| Crystal | Symmetry | Theory | Formation energy from the elements [eV/atom] |
|---|---|---|---|
| triclinic SbXeF9 | #1 | r2SCAN+D4 | -1.64 |
| Pa2Mo2O11 | C2/m | DFT (r2SCAN) | -2.90 |